Simulation summary

Q: What does r2SCAN shifted to the HSE06 gap with spin–orbit coupling give for rhombohedral PbLa2Br2 (R-3m, rhombohedral)?
A: The calculated onset above band gap is 0.49 eV, the onset of direct absorption at 10 per μm is 0.80 eV, the direct absorption at 589 nm is 24 per μm and the efficiency of an ideal solar cell 0.5 μm thick by direct absorption is 1.9 %.

Q: What does r2SCAN+rVV10 shifted to the HSE06 gap give for tetragonal Rb2MnGeTe4 (I-42m, tetragonal)?
A: The calculated onset above band gap is 0.46 eV, the onset of direct absorption at 10 per μm is 2.20 eV, the direct absorption at 589 nm is 4.6 per μm and the efficiency of an ideal solar cell 0.5 μm thick by direct absorption is 19.7 %.